[mBEEF] hexagonal NbAu2 (space group #191), rhenium-on-gold substitution, Re doping level: 8.33%: density of states within about 0.4 eV of the Fermi energy = 0.491 states/eV per atom
[r2SCAN+SOC] trigonal Sc3ZrGe2C2 (space group #156), titanium-on-scandium substitution (site 1 of 3), 1/12 substitution: density of states within about 0.4 eV of the Fermi energy = 0.249 states/eV per atom
[r2SCAN] Sc10Ge4N3 (space group I4/mmm): density of states within about 0.4 eV of the Fermi energy = 0.584 states/eV per atom
[HSE06+D3(BJ)] trigonal ordered Hf0.6Ti0.4Se1.8Te0.2 (space group #156), neutral interstitial hydrogen atom, simulation box of 45 atoms: density of states within about 0.4 eV of the Fermi energy = 0.192 states/eV per atom
[PBEsol] Zr3Rh2AuAl3 (space group P-62m), neutral Au-on-Zr antisite, 27-atom cell: density of states within about 0.4 eV of the Fermi energy = 0.491 states/eV per atom
[WC] cubic LiMgPdSn (space group #216), indium-on-magnesium substitution, In doping level: 25%: density of states within about 0.4 eV of the Fermi energy = 0.234 states/eV per atom
[PBEsol] orthorhombic Sr5In3 (space group #69), zirconium-on-strontium substitution (8-fold site), 1/20 substitution: density of states within about 0.4 eV of the Fermi energy = 1.058 states/eV per atom
[PBEsol] tetragonal cupric oxide (space group #131), bromine-on-oxygen substitution, 1/16 substitution (remark: doubtful: a missing or small moment may come from starting with too little spin, or none): density of states within about 0.4 eV of the Fermi energy = 0.561 states/eV per atom
[r2SCAN] trigonal YAlSi (space group #157), neutral interstitial oxygen atom, simulation box of 27 atoms: density of states within about 0.4 eV of the Fermi energy = 0.368 states/eV per atom
[HSE06] orthorhombic Mg4Ag4Zn7Ga (space group #71), intermediate pair configuration: density of states within about 0.4 eV of the Fermi energy = 0.248 states/eV per atom
[optB88-vdW] hexagonal MnAu2Al (space group #194): density of states within about 0.4 eV of the Fermi energy = 0.390 states/eV per atom, degree of spin polarisation around E_F = -26.99 %, largest local spin magnetic moment μ_spin = 4.047 Bohr magnetons
[BEEF-vdW] orthorhombic NbMoB2 (space group #38): density of states within about 0.4 eV of the Fermi energy = 0.386 states/eV per atom
[r2SCAN+SOC] cubic Zr4N (space group #221): density of states within about 0.4 eV of the Fermi energy = 0.805 states/eV per atom
[LDA] tetragonal VCr3 (space group #123), neutral interstitial oxygen atom, simulation box of 32 atoms: density of states within about 0.4 eV of the Fermi energy = 0.688 states/eV per atom
[HISS] γ-pentaniobium trisilicide, arsenic-on-silicon substitution, 1/12 substitution: density of states within about 0.4 eV of the Fermi energy = 0.376 states/eV per atom
[HSE06] trigonal ScZrSi (space group #157): density of states within about 0.4 eV of the Fermi energy = 0.756 states/eV per atom
[r2SCAN] Pd12AuSn3 (space group P4/mmm), neutral Pd vacancy (site 3 of 5), 32-atom cell: density of states within about 0.4 eV of the Fermi energy = 0.639 states/eV per atom
[MS1] SrCaAu2In2 (space group C2/m): density of states within about 0.4 eV of the Fermi energy = 0.515 states/eV per atom
[PBEsol] orthorhombic Pt2Al (space group #62), tin-on-aluminum substitution, 1/8 substitution: density of states within about 0.4 eV of the Fermi energy = 0.358 states/eV per atom
[MS0] InSb2Te4, 2D form: density of states within about 0.4 eV of the Fermi energy = 0.373 states/eV per atom
[HISS] tetragonal Ca2Pd3Al4Ge (space group #115), yttrium-on-calcium substitution, 1/8 substitution: density of states within about 0.4 eV of the Fermi energy = 0.363 states/eV per atom
[HSE06] tetragonal Ru5NiAl6 (space group #123), molybdenum-on-ruthenium substitution (site 2 of 3), 1/20 substitution: density of states within about 0.4 eV of the Fermi energy = 0.387 states/eV per atom
[PBEsol] tetragonal Mg2ScCu (space group #99): density of states within about 0.4 eV of the Fermi energy = 0.654 states/eV per atom
[HSE06] hexagonal Ti2AlN (space group #194), platinum-on-aluminum substitution, Pt doping level: 5.56%: density of states within about 0.4 eV of the Fermi energy = 0.336 states/eV per atom